Relaxed structures from a DFT study of these cases:
- a 2-atom Nb cluster on bare TiC(100)
- a single Nb adatom on bare TiC(100)
- a 3-atom Nb cluster on bare TiC(100)
- a 4-atom Nb cluster on bare TiC(100)
- a 5-atom Nb cluster on bare TiC(100)
- a 6-atom Nb cluster on bare TiC(100)

They can include metastable forms and reference structures, such as a clean host or a free molecule. Learned potentials proposed many of the starting structures, and made any amorphous part.

A slab (C52Nb3Ti52), relaxed in RPBE with the first 52 atoms held:
107
Lattice="11.0156 0 0 0 11.0156 0 0 0 25" pbc="T T F"
C 0 0 2
Ti 2.118 0.424 2
C 4.237 0.847 2
Ti 6.355 1.271 2
C 8.474 1.695 2
Ti 10.592 2.118 2
C 1.695 2.542 2
Ti 3.813 2.966 2
C 5.932 3.389 2
Ti 8.05 3.813 2
C 10.168 4.237 2
Ti 1.271 4.66 2
C 3.389 5.084 2
Ti 5.508 5.508 2
C 7.626 5.932 2
Ti 9.745 6.355 2
C 0.847 6.779 2
Ti 2.966 7.202 2
C 5.084 7.626 2
Ti 7.202 8.05 2
C 9.321 8.474 2
Ti 0.424 8.897 2
C 2.542 9.321 2
Ti 4.66 9.745 2
C 6.779 10.168 2
Ti 8.897 10.592 2
Ti 0 0 4.16
C 2.118 0.424 4.16
Ti 4.237 0.847 4.16
C 6.355 1.271 4.16
Ti 8.474 1.695 4.16
C 10.592 2.118 4.16
Ti 1.695 2.542 4.16
C 3.813 2.966 4.16
Ti 5.932 3.389 4.16
C 8.05 3.813 4.16
Ti 10.168 4.237 4.16
C 1.271 4.66 4.16
Ti 3.389 5.084 4.16
C 5.508 5.508 4.16
Ti 7.626 5.932 4.16
C 9.745 6.355 4.16
Ti 0.847 6.779 4.16
C 2.966 7.202 4.16
Ti 5.084 7.626 4.16
C 7.202 8.05 4.16
Ti 9.321 8.474 4.16
C 0.424 8.897 4.16
Ti 2.542 9.321 4.16
C 4.66 9.745 4.16
Ti 6.779 10.168 4.16
C 8.897 10.592 4.16
Ti 0.424 8.895 6.232
Ti 8.895 10.588 6.231
Ti 2.127 0.421 6.312
Ti 6.354 1.266 6.326
Ti 10.583 2.126 6.311
Ti 3.812 2.966 6.321
C 5.925 3.389 6.347
Ti 8.043 3.822 6.314
Ti 1.269 4.659 6.325
C 3.388 5.085 6.35
Ti 5.507 5.507 6.311
Ti 9.754 6.358 6.328
Ti 2.965 7.198 6.325
Ti 7.202 8.056 6.325
Ti 4.667 9.742 6.316
C 11.008 11.006 6.306
C 4.231 0.844 6.366
C 8.475 1.68 6.373
C 1.688 2.544 6.386
C 10.166 4.237 6.37
C 7.628 5.93 6.353
C 0.845 6.792 6.389
C 5.092 7.625 6.351
C 9.337 8.495 6.379
C 2.534 9.318 6.372
C 6.791 10.168 6.388
Ti 0.031 0.037 8.352
Ti 5.902 3.401 8.439
Ti 3.403 5.081 8.442
Ti 7.605 5.914 8.442
Ti 5.104 7.593 8.443
Ti 4.254 0.857 8.46
Ti 8.363 1.753 8.467
Ti 1.721 2.593 8.485
Ti 10.141 4.266 8.466
Ti 0.875 6.72 8.508
Ti 9.263 8.39 8.481
Ti 2.641 9.243 8.467
Ti 6.72 10.156 8.507
C 6.331 1.275 8.583
C 3.81 2.974 8.58
C 8.033 3.811 8.582
C 1.273 4.694 8.596
C 5.51 5.511 8.578
C 9.745 6.361 8.601
C 2.983 7.193 8.577
C 7.219 8.052 8.591
C 4.695 9.736 8.598
C 2.134 0.425 8.742
C 10.586 2.136 8.755
C 0.515 9.054 9.346
C 9.026 10.722 9.366
Nb 10.171 1.129 10.549
Nb 1.372 10.674 10.556
Nb 10.023 9.467 10.738

A slab (C52Nb3Ti52), relaxed in PBEsol with the first 52 atoms held:
107
Lattice="11.0156 0 0 0 11.0156 0 0 0 25" pbc="T T F"
C 0 0 2
Ti 2.118 0.424 2
C 4.237 0.847 2
Ti 6.355 1.271 2
C 8.474 1.695 2
Ti 10.592 2.118 2
C 1.695 2.542 2
Ti 3.813 2.966 2
C 5.932 3.389 2
Ti 8.05 3.813 2
C 10.168 4.237 2
Ti 1.271 4.66 2
C 3.389 5.084 2
Ti 5.508 5.508 2
C 7.626 5.932 2
Ti 9.745 6.355 2
C 0.847 6.779 2
Ti 2.966 7.202 2
C 5.084 7.626 2
Ti 7.202 8.05 2
C 9.321 8.474 2
Ti 0.424 8.897 2
C 2.542 9.321 2
Ti 4.66 9.745 2
C 6.779 10.168 2
Ti 8.897 10.592 2
Ti 0 0 4.16
C 2.118 0.424 4.16
Ti 4.237 0.847 4.16
C 6.355 1.271 4.16
Ti 8.474 1.695 4.16
C 10.592 2.118 4.16
Ti 1.695 2.542 4.16
C 3.813 2.966 4.16
Ti 5.932 3.389 4.16
C 8.05 3.813 4.16
Ti 10.168 4.237 4.16
C 1.271 4.66 4.16
Ti 3.389 5.084 4.16
C 5.508 5.508 4.16
Ti 7.626 5.932 4.16
C 9.745 6.355 4.16
Ti 0.847 6.779 4.16
C 2.966 7.202 4.16
Ti 5.084 7.626 4.16
C 7.202 8.05 4.16
Ti 9.321 8.474 4.16
C 0.424 8.897 4.16
Ti 2.542 9.321 4.16
C 4.66 9.745 4.16
Ti 6.779 10.168 4.16
C 8.897 10.592 4.16
Ti 0.425 8.893 6.207
Ti 8.894 10.588 6.205
C 11.009 11.006 6.231
Ti 2.135 0.423 6.266
C 4.233 0.844 6.31
Ti 6.352 1.267 6.277
C 8.474 1.682 6.314
Ti 10.582 2.133 6.265
C 1.69 2.545 6.326
Ti 3.813 2.966 6.273
C 5.924 3.389 6.293
Ti 8.041 3.824 6.267
C 10.165 4.238 6.313
Ti 1.27 4.658 6.277
C 3.388 5.084 6.296
Ti 5.506 5.506 6.266
C 7.626 5.929 6.298
Ti 9.753 6.355 6.279
C 0.845 6.789 6.332
Ti 2.966 7.195 6.276
C 5.091 7.623 6.296
Ti 7.198 8.053 6.276
C 9.335 8.493 6.316
C 2.536 9.316 6.313
Ti 4.669 9.741 6.268
C 6.789 10.168 6.332
Ti 0.042 0.052 8.223
Ti 5.901 3.4 8.346
Ti 3.401 5.079 8.348
Ti 7.603 5.912 8.347
Ti 5.102 7.592 8.349
Ti 4.254 0.854 8.366
Ti 8.36 1.757 8.365
Ti 1.72 2.589 8.387
Ti 10.141 4.263 8.371
Ti 0.873 6.717 8.406
Ti 9.256 8.379 8.369
Ti 2.646 9.242 8.364
Ti 6.72 10.155 8.405
C 6.329 1.275 8.475
C 3.809 2.973 8.47
C 8.03 3.812 8.471
C 1.272 4.691 8.483
C 5.507 5.509 8.466
C 9.743 6.352 8.489
C 2.982 7.19 8.47
C 7.211 8.047 8.48
C 4.697 9.734 8.484
C 2.135 0.426 8.61
C 10.587 2.135 8.62
C 0.505 9.065 9.129
C 9.037 10.717 9.147
Nb 10.161 1.097 10.377
Nb 1.346 10.652 10.384
Nb 10.024 9.473 10.525

A slab (C52Nb4Ti52), relaxed in r2SCAN+rVV10 with the first 52 atoms held:
108
Lattice="11.0156 0 0 0 11.0156 0 0 0 25" pbc="T T F"
C 0 0 2
Ti 2.118 0.424 2
C 4.237 0.847 2
Ti 6.355 1.271 2
C 8.474 1.695 2
Ti 10.592 2.118 2
C 1.695 2.542 2
Ti 3.813 2.966 2
C 5.932 3.389 2
Ti 8.05 3.813 2
C 10.168 4.237 2
Ti 1.271 4.66 2
C 3.389 5.084 2
Ti 5.508 5.508 2
C 7.626 5.932 2
Ti 9.745 6.355 2
C 0.847 6.779 2
Ti 2.966 7.202 2
C 5.084 7.626 2
Ti 7.202 8.05 2
C 9.321 8.474 2
Ti 0.424 8.897 2
C 2.542 9.321 2
Ti 4.66 9.745 2
C 6.779 10.168 2
Ti 8.897 10.592 2
Ti 0 0 4.16
C 2.118 0.424 4.16
Ti 4.237 0.847 4.16
C 6.355 1.271 4.16
Ti 8.474 1.695 4.16
C 10.592 2.118 4.16
Ti 1.695 2.542 4.16
C 3.813 2.966 4.16
Ti 5.932 3.389 4.16
C 8.05 3.813 4.16
Ti 10.168 4.237 4.16
C 1.271 4.66 4.16
Ti 3.389 5.084 4.16
C 5.508 5.508 4.16
Ti 7.626 5.932 4.16
C 9.745 6.355 4.16
Ti 0.847 6.779 4.16
C 2.966 7.202 4.16
Ti 5.084 7.626 4.16
C 7.202 8.05 4.16
Ti 9.321 8.474 4.16
C 0.424 8.897 4.16
Ti 2.542 9.321 4.16
C 4.66 9.745 4.16
Ti 6.779 10.168 4.16
C 8.897 10.592 4.16
C 0 0.004 6.339
Ti 2.12 0.425 6.295
C 4.238 0.844 6.319
Ti 6.356 1.262 6.289
C 8.473 1.682 6.331
Ti 10.593 2.111 6.304
C 1.699 2.534 6.332
Ti 3.808 2.958 6.285
C 5.928 3.386 6.321
Ti 8.048 3.811 6.304
C 10.168 4.237 6.29
Ti 1.273 4.663 6.304
C 3.393 5.088 6.321
Ti 5.513 5.516 6.285
C 7.622 5.94 6.332
Ti 9.744 6.363 6.304
C 0.848 6.791 6.331
Ti 2.966 7.212 6.289
C 5.083 7.629 6.319
Ti 7.201 8.048 6.295
C 9.321 8.47 6.339
Ti 0.427 8.894 6.295
C 2.543 9.323 6.321
Ti 4.66 9.745 6.288
C 6.778 10.166 6.321
Ti 8.894 10.595 6.295
Ti 10.168 4.237 8.306
Ti 4.246 0.831 8.392
Ti 8.443 1.631 8.435
Ti 1.743 2.499 8.436
Ti 5.882 3.372 8.37
Ti 3.439 5.102 8.37
Ti 7.578 5.975 8.436
Ti 0.878 6.843 8.435
Ti 5.075 7.643 8.392
Ti 9.31 8.507 8.404
Ti 2.556 9.334 8.395
Ti 6.764 10.155 8.395
Ti 0.011 10.983 8.405
C 2.132 0.415 8.508
C 6.345 1.251 8.508
C 3.825 2.955 8.499
C 8.015 3.804 8.497
C 1.306 4.669 8.497
C 5.495 5.518 8.499
C 2.976 7.222 8.508
C 7.189 8.059 8.508
C 0.427 8.917 8.509
C 4.66 9.745 8.501
C 8.894 10.572 8.509
C 10.592 2.114 8.624
C 9.744 6.36 8.624
Nb 8.143 3.806 10.504
Nb 1.179 4.667 10.505
Nb 10.451 2.755 10.644
Nb 9.884 5.721 10.643

A slab (C52Nb4Ti52), relaxed in r2SCAN+rVV10 with the first 52 atoms held:
108
Lattice="11.0156 0 0 0 11.0156 0 0 0 25" pbc="T T F"
C 0 0 2
Ti 2.118 0.424 2
C 4.237 0.847 2
Ti 6.355 1.271 2
C 8.474 1.695 2
Ti 10.592 2.118 2
C 1.695 2.542 2
Ti 3.813 2.966 2
C 5.932 3.389 2
Ti 8.05 3.813 2
C 10.168 4.237 2
Ti 1.271 4.66 2
C 3.389 5.084 2
Ti 5.508 5.508 2
C 7.626 5.932 2
Ti 9.745 6.355 2
C 0.847 6.779 2
Ti 2.966 7.202 2
C 5.084 7.626 2
Ti 7.202 8.05 2
C 9.321 8.474 2
Ti 0.424 8.897 2
C 2.542 9.321 2
Ti 4.66 9.745 2
C 6.779 10.168 2
Ti 8.897 10.592 2
Ti 0 0 4.16
C 2.118 0.424 4.16
Ti 4.237 0.847 4.16
C 6.355 1.271 4.16
Ti 8.474 1.695 4.16
C 10.592 2.118 4.16
Ti 1.695 2.542 4.16
C 3.813 2.966 4.16
Ti 5.932 3.389 4.16
C 8.05 3.813 4.16
Ti 10.168 4.237 4.16
C 1.271 4.66 4.16
Ti 3.389 5.084 4.16
C 5.508 5.508 4.16
Ti 7.626 5.932 4.16
C 9.745 6.355 4.16
Ti 0.847 6.779 4.16
C 2.966 7.202 4.16
Ti 5.084 7.626 4.16
C 7.202 8.05 4.16
Ti 9.321 8.474 4.16
C 0.424 8.897 4.16
Ti 2.542 9.321 4.16
C 4.66 9.745 4.16
Ti 6.779 10.168 4.16
C 8.897 10.592 4.16
Ti 10.596 2.115 6.201
Ti 2.11 0.418 6.304
C 4.243 0.844 6.324
Ti 6.344 1.262 6.279
C 8.487 1.693 6.319
C 1.678 2.535 6.343
Ti 3.821 2.963 6.291
C 5.928 3.385 6.335
Ti 8.04 3.81 6.304
C 10.168 4.234 6.29
Ti 1.275 4.663 6.298
C 3.386 5.079 6.337
Ti 5.512 5.509 6.297
C 7.614 5.933 6.34
Ti 9.736 6.382 6.29
C 0.854 6.787 6.333
Ti 2.968 7.203 6.295
C 5.084 7.624 6.322
Ti 7.195 8.05 6.293
C 9.322 8.478 6.329
Ti 0.431 8.898 6.289
C 2.543 9.322 6.324
Ti 4.662 9.744 6.288
C 6.778 10.166 6.32
Ti 8.909 10.595 6.298
C 0 0.012 6.358
Ti 10.119 4.357 8.297
Ti 4.253 0.822 8.394
Ti 8.402 1.628 8.366
Ti 1.774 2.474 8.414
Ti 5.908 3.377 8.406
Ti 3.419 5.088 8.403
Ti 7.576 5.949 8.439
Ti 0.898 6.83 8.419
Ti 5.077 7.63 8.394
Ti 9.295 8.498 8.383
Ti 2.572 9.319 8.394
Ti 6.768 10.147 8.391
C 2.117 0.422 8.513
C 6.377 1.267 8.521
C 3.807 2.948 8.522
C 5.497 5.503 8.512
C 9.725 6.386 8.527
C 2.979 7.217 8.504
C 7.195 8.06 8.509
C 0.425 8.93 8.545
C 4.662 9.746 8.507
C 8.909 10.602 8.514
Ti 0.025 10.932 8.472
C 8.061 3.791 8.579
C 1.286 4.653 8.607
C 10.641 2.473 9.441
Nb 8.911 3.115 10.514
Nb 0.639 4.084 10.519
Nb 10.091 6.103 10.652
Nb 9.427 4.573 12.267

A slab (C52Nb4Ti52, net moment 1.1 μB), relaxed in r2SCAN+rVV10 with the first 52 atoms held:
108
Lattice="11.0156 0 0 0 11.0156 0 0 0 25" pbc="T T F"
C 0 0 2
Ti 2.118 0.424 2
C 4.237 0.847 2
Ti 6.355 1.271 2
C 8.474 1.695 2
Ti 10.592 2.118 2
C 1.695 2.542 2
Ti 3.813 2.966 2
C 5.932 3.389 2
Ti 8.05 3.813 2
C 10.168 4.237 2
Ti 1.271 4.66 2
C 3.389 5.084 2
Ti 5.508 5.508 2
C 7.626 5.932 2
Ti 9.745 6.355 2
C 0.847 6.779 2
Ti 2.966 7.202 2
C 5.084 7.626 2
Ti 7.202 8.05 2
C 9.321 8.474 2
Ti 0.424 8.897 2
C 2.542 9.321 2
Ti 4.66 9.745 2
C 6.779 10.168 2
Ti 8.897 10.592 2
Ti 0 0 4.16
C 2.118 0.424 4.16
Ti 4.237 0.847 4.16
C 6.355 1.271 4.16
Ti 8.474 1.695 4.16
C 10.592 2.118 4.16
Ti 1.695 2.542 4.16
C 3.813 2.966 4.16
Ti 5.932 3.389 4.16
C 8.05 3.813 4.16
Ti 10.168 4.237 4.16
C 1.271 4.66 4.16
Ti 3.389 5.084 4.16
C 5.508 5.508 4.16
Ti 7.626 5.932 4.16
C 9.745 6.355 4.16
Ti 0.847 6.779 4.16
C 2.966 7.202 4.16
Ti 5.084 7.626 4.16
C 7.202 8.05 4.16
Ti 9.321 8.474 4.16
C 0.424 8.897 4.16
Ti 2.542 9.321 4.16
C 4.66 9.745 4.16
Ti 6.779 10.168 4.16
C 8.897 10.592 4.16
Ti 9.743 6.355 6.207
C 0.008 0.007 6.312
Ti 2.128 0.428 6.286
C 4.24 0.846 6.324
Ti 6.353 1.268 6.295
C 8.468 1.689 6.331
Ti 10.6 2.103 6.275
C 1.698 2.552 6.337
Ti 3.799 2.966 6.295
C 5.928 3.382 6.335
Ti 8.048 3.811 6.278
C 10.161 4.244 6.319
Ti 1.268 4.668 6.294
C 3.375 5.086 6.339
Ti 5.483 5.505 6.283
C 7.63 5.93 6.321
C 0.835 6.776 6.336
Ti 2.977 7.21 6.288
C 5.087 7.628 6.34
Ti 7.207 8.046 6.293
C 9.322 8.46 6.336
Ti 0.435 8.909 6.283
C 2.55 9.328 6.315
Ti 4.67 9.744 6.298
C 6.783 10.155 6.343
Ti 8.893 10.594 6.282
Ti 0.032 0.01 8.378
Ti 4.237 0.837 8.395
Ti 8.47 1.625 8.393
Ti 1.721 2.521 8.419
Ti 5.862 3.351 8.394
Ti 10.215 4.08 8.369
Ti 3.373 5.09 8.423
Ti 7.451 5.912 8.373
Ti 0.93 6.867 8.392
Ti 5.053 7.646 8.422
Ti 9.371 8.581 8.391
Ti 2.559 9.354 8.384
Ti 6.774 10.162 8.426
C 2.128 0.434 8.511
C 6.359 1.258 8.532
C 10.594 2.099 8.497
C 3.814 2.965 8.511
C 5.47 5.499 8.507
C 2.961 7.221 8.516
C 0.448 8.931 8.473
C 4.667 9.746 8.511
C 8.916 10.594 8.506
C 8.062 3.837 8.625
C 1.221 4.676 8.711
C 7.234 8.011 8.718
C 9.892 6.58 9.301
Nb 8.315 4.218 10.587
Nb 8.413 6.985 10.649
Nb 10.833 5.374 10.658
Nb 9.361 5.772 12.638

A slab (C52Nb4Ti52, net moment 0.9 μB), relaxed in r2SCAN+rVV10 with the first 52 atoms held:
108
Lattice="11.0156 0 0 0 11.0156 0 0 0 25" pbc="T T F"
C 0 0 2
Ti 2.118 0.424 2
C 4.237 0.847 2
Ti 6.355 1.271 2
C 8.474 1.695 2
Ti 10.592 2.118 2
C 1.695 2.542 2
Ti 3.813 2.966 2
C 5.932 3.389 2
Ti 8.05 3.813 2
C 10.168 4.237 2
Ti 1.271 4.66 2
C 3.389 5.084 2
Ti 5.508 5.508 2
C 7.626 5.932 2
Ti 9.745 6.355 2
C 0.847 6.779 2
Ti 2.966 7.202 2
C 5.084 7.626 2
Ti 7.202 8.05 2
C 9.321 8.474 2
Ti 0.424 8.897 2
C 2.542 9.321 2
Ti 4.66 9.745 2
C 6.779 10.168 2
Ti 8.897 10.592 2
Ti 0 0 4.16
C 2.118 0.424 4.16
Ti 4.237 0.847 4.16
C 6.355 1.271 4.16
Ti 8.474 1.695 4.16
C 10.592 2.118 4.16
Ti 1.695 2.542 4.16
C 3.813 2.966 4.16
Ti 5.932 3.389 4.16
C 8.05 3.813 4.16
Ti 10.168 4.237 4.16
C 1.271 4.66 4.16
Ti 3.389 5.084 4.16
C 5.508 5.508 4.16
Ti 7.626 5.932 4.16
C 9.745 6.355 4.16
Ti 0.847 6.779 4.16
C 2.966 7.202 4.16
Ti 5.084 7.626 4.16
C 7.202 8.05 4.16
Ti 9.321 8.474 4.16
C 0.424 8.897 4.16
Ti 2.542 9.321 4.16
C 4.66 9.745 4.16
Ti 6.779 10.168 4.16
C 8.897 10.592 4.16
Ti 2.122 0.425 6.218
C 0.01 0.002 6.32
C 4.234 0.846 6.31
Ti 6.384 1.276 6.276
C 8.485 1.695 6.334
Ti 10.596 2.116 6.293
C 1.698 2.533 6.325
Ti 3.808 2.973 6.28
C 5.931 3.397 6.335
Ti 8.062 3.816 6.294
C 10.164 4.231 6.335
Ti 1.261 4.673 6.28
C 3.392 5.085 6.335
Ti 5.508 5.508 6.297
C 7.623 5.932 6.324
Ti 9.737 6.353 6.287
C 0.84 6.773 6.317
Ti 2.97 7.196 6.287
C 5.081 7.637 6.346
Ti 7.194 8.05 6.3
C 9.316 8.468 6.319
Ti 0.417 8.886 6.282
C 2.544 9.332 6.343
Ti 4.659 9.74 6.286
C 6.776 10.164 6.338
Ti 8.884 10.585 6.28
Ti 4.41 0.859 8.338
Ti 8.481 1.697 8.413
Ti 1.628 2.673 8.395
Ti 5.988 3.421 8.396
Ti 10.14 4.259 8.418
Ti 3.386 5.129 8.403
Ti 7.624 5.94 8.395
Ti 0.816 6.762 8.383
Ti 5.093 7.619 8.43
Ti 9.307 8.445 8.388
Ti 2.494 9.201 8.403
Ti 6.815 10.153 8.421
Ti 10.919 10.953 8.355
C 6.397 1.28 8.494
C 8.047 3.811 8.511
C 1.266 4.673 8.503
C 5.504 5.52 8.528
C 9.738 6.347 8.51
C 2.948 7.198 8.505
C 7.202 8.047 8.51
C 0.411 8.888 8.498
C 8.909 10.581 8.512
C 3.803 2.937 8.636
C 10.639 2.098 8.678
C 4.644 9.782 8.746
C 2.19 0.383 9.209
Nb 3.41 2.311 10.571
Nb 3.531 10.697 10.604
Nb 0.863 1.009 10.662
Nb 2.251 0.976 12.581

A slab (C52Nb4Ti52, net moment 1.1 μB), relaxed in r2SCAN+rVV10 with the first 52 atoms held:
108
Lattice="11.0156 0 0 0 11.0156 0 0 0 25" pbc="T T F"
C 0 0 2
Ti 2.118 0.424 2
C 4.237 0.847 2
Ti 6.355 1.271 2
C 8.474 1.695 2
Ti 10.592 2.118 2
C 1.695 2.542 2
Ti 3.813 2.966 2
C 5.932 3.389 2
Ti 8.05 3.813 2
C 10.168 4.237 2
Ti 1.271 4.66 2
C 3.389 5.084 2
Ti 5.508 5.508 2
C 7.626 5.932 2
Ti 9.745 6.355 2
C 0.847 6.779 2
Ti 2.966 7.202 2
C 5.084 7.626 2
Ti 7.202 8.05 2
C 9.321 8.474 2
Ti 0.424 8.897 2
C 2.542 9.321 2
Ti 4.66 9.745 2
C 6.779 10.168 2
Ti 8.897 10.592 2
Ti 0 0 4.16
C 2.118 0.424 4.16
Ti 4.237 0.847 4.16
C 6.355 1.271 4.16
Ti 8.474 1.695 4.16
C 10.592 2.118 4.16
Ti 1.695 2.542 4.16
C 3.813 2.966 4.16
Ti 5.932 3.389 4.16
C 8.05 3.813 4.16
Ti 10.168 4.237 4.16
C 1.271 4.66 4.16
Ti 3.389 5.084 4.16
C 5.508 5.508 4.16
Ti 7.626 5.932 4.16
C 9.745 6.355 4.16
Ti 0.847 6.779 4.16
C 2.966 7.202 4.16
Ti 5.084 7.626 4.16
C 7.202 8.05 4.16
Ti 9.321 8.474 4.16
C 0.424 8.897 4.16
Ti 2.542 9.321 4.16
C 4.66 9.745 4.16
Ti 6.779 10.168 4.16
C 8.897 10.592 4.16
Ti 7.203 8.052 6.207
Ti 2.115 0.426 6.295
C 4.23 0.85 6.336
Ti 6.352 1.295 6.283
C 8.476 1.692 6.339
Ti 10.592 2.108 6.298
C 1.694 2.539 6.324
Ti 3.814 2.979 6.296
C 5.933 3.404 6.34
Ti 8.057 3.802 6.288
C 10.176 4.229 6.315
Ti 1.275 4.65 6.285
C 3.399 5.081 6.337
Ti 5.516 5.511 6.293
C 7.623 5.944 6.336
Ti 9.757 6.344 6.283
C 0.854 6.771 6.312
Ti 2.949 7.194 6.275
C 5.091 7.634 6.318
C 9.307 8.472 6.337
Ti 0.425 8.901 6.282
C 2.536 9.327 6.331
Ti 4.658 9.747 6.279
C 6.777 10.164 6.322
Ti 8.893 10.588 6.293
C 11.003 11.012 6.343
Ti 11.009 0.005 8.425
Ti 4.199 0.916 8.395
Ti 8.494 1.725 8.421
Ti 1.685 2.542 8.394
Ti 5.938 3.405 8.425
Ti 10.201 4.22 8.384
Ti 3.368 5.057 8.42
Ti 7.716 5.848 8.392
Ti 0.856 6.747 8.378
Ti 4.927 7.579 8.367
Ti 9.425 8.425 8.392
Ti 2.471 9.325 8.393
Ti 6.762 10.343 8.375
C 2.105 0.419 8.532
C 6.347 1.309 8.507
C 10.594 2.111 8.511
C 3.812 2.964 8.512
C 8.069 3.818 8.515
C 1.282 4.651 8.511
C 9.778 6.33 8.473
C 2.945 7.2 8.496
C 0.424 8.879 8.506
C 4.685 9.731 8.624
C 5.523 5.559 8.717
C 8.859 10.562 8.711
C 7.423 7.895 9.303
Nb 6.214 6.949 10.647
Nb 5.054 9.472 10.584
Nb 7.822 9.369 10.663
Nb 6.615 8.431 12.638

A slab (C52Nb4Ti52), relaxed in RPBE with the first 52 atoms held:
108
Lattice="11.0156 0 0 0 11.0156 0 0 0 25" pbc="T T F"
C 0 0 2
Ti 2.118 0.424 2
C 4.237 0.847 2
Ti 6.355 1.271 2
C 8.474 1.695 2
Ti 10.592 2.118 2
C 1.695 2.542 2
Ti 3.813 2.966 2
C 5.932 3.389 2
Ti 8.05 3.813 2
C 10.168 4.237 2
Ti 1.271 4.66 2
C 3.389 5.084 2
Ti 5.508 5.508 2
C 7.626 5.932 2
Ti 9.745 6.355 2
C 0.847 6.779 2
Ti 2.966 7.202 2
C 5.084 7.626 2
Ti 7.202 8.05 2
C 9.321 8.474 2
Ti 0.424 8.897 2
C 2.542 9.321 2
Ti 4.66 9.745 2
C 6.779 10.168 2
Ti 8.897 10.592 2
Ti 0 0 4.16
C 2.118 0.424 4.16
Ti 4.237 0.847 4.16
C 6.355 1.271 4.16
Ti 8.474 1.695 4.16
C 10.592 2.118 4.16
Ti 1.695 2.542 4.16
C 3.813 2.966 4.16
Ti 5.932 3.389 4.16
C 8.05 3.813 4.16
Ti 10.168 4.237 4.16
C 1.271 4.66 4.16
Ti 3.389 5.084 4.16
C 5.508 5.508 4.16
Ti 7.626 5.932 4.16
C 9.745 6.355 4.16
Ti 0.847 6.779 4.16
C 2.966 7.202 4.16
Ti 5.084 7.626 4.16
C 7.202 8.05 4.16
Ti 9.321 8.474 4.16
C 0.424 8.897 4.16
Ti 2.542 9.321 4.16
C 4.66 9.745 4.16
Ti 6.779 10.168 4.16
C 8.897 10.592 4.16
Ti 2.119 0.425 6.322
C 4.238 0.844 6.345
Ti 6.355 1.263 6.315
Ti 10.592 2.113 6.331
Ti 3.808 2.958 6.311
C 5.929 3.385 6.35
Ti 8.051 3.811 6.338
C 10.168 4.237 6.319
Ti 1.27 4.662 6.338
C 3.392 5.088 6.35
Ti 5.513 5.516 6.311
Ti 9.744 6.361 6.331
Ti 2.966 7.211 6.315
C 5.083 7.629 6.345
Ti 7.202 8.049 6.322
Ti 0.427 8.893 6.322
C 2.542 9.323 6.347
Ti 4.66 9.745 6.313
C 6.778 10.166 6.347
Ti 8.894 10.597 6.322
C 0 0.004 6.367
C 8.474 1.683 6.362
C 1.698 2.535 6.363
C 7.622 5.939 6.362
C 0.847 6.791 6.362
C 9.321 8.47 6.367
Ti 4.245 0.83 8.441
Ti 5.88 3.371 8.422
Ti 10.168 4.237 8.371
Ti 3.441 5.102 8.422
Ti 5.076 7.644 8.441
Ti 2.557 9.333 8.445
Ti 6.764 10.156 8.445
Ti 8.441 1.632 8.496
Ti 1.745 2.499 8.494
Ti 7.576 5.974 8.494
Ti 0.88 6.841 8.496
Ti 9.31 8.508 8.456
Ti 0.011 10.981 8.456
C 2.134 0.413 8.577
C 6.343 1.25 8.58
C 3.826 2.954 8.565
C 8.018 3.807 8.562
C 1.302 4.667 8.562
C 5.495 5.519 8.565
C 2.978 7.223 8.58
C 7.187 8.06 8.577
C 0.428 8.918 8.579
C 4.66 9.745 8.571
C 8.893 10.571 8.579
C 10.595 2.113 8.709
C 9.742 6.361 8.708
Nb 8.123 3.794 10.584
Nb 1.198 4.681 10.583
Nb 10.46 2.739 10.728
Nb 9.877 5.736 10.727
